Simulation summary

According to PBEsol ΔSCF on r²SCAN+rVV10 geometries, a surface O atom (bonded to H and 3 Hf; donating an H bond to O; 1.5 Å below the adsorbate-free surface's top heavy atom) beside reacted acetylacetone (enol) (split into C5H7O2 (on Hf) and H (on O)) on hydroxylated monoclinic HfO$_2$($\bar{1}$11) slab carrying 2.3 terminal OH groups, 2.3 bridging OH groups and 2.3 H$_2$O molecules per square nanometer of surface (surface concentration Γ = 0.76 nm⁻²) (remark: its lab check passed, but had no case like this; other products may be lower) has an O 1s binding energy (referenced to the vacuum level of the adsorbate-free surface, calibrated to one measured line) of 536.35 eV and a ΔE$_B$(O 1s) relative to the substrate line of 1.47 eV.